A-Gd2O3 (0001), thickness t = 11.7 Å
functional: r2SCAN
maximum atom-resolved spin moment: 6.752 μB

Al3GaP4 (P-43m)
functional: PBEsol
shear modulus (VRH average): 47.44 GPa
E_Hill: 120.3 GPa
highest Γ-point phonon frequency of the simulation cell: 433.7 1/cm
mixing enthalpy with respect to F-43m GaP and F-43m AlP: 3.120 meV atom⁻¹
Voigt-Reuss-Hill Poisson ratio ν_VRH: 0.268
calculated Vickers hardness (empirical relation): 7.164 GPa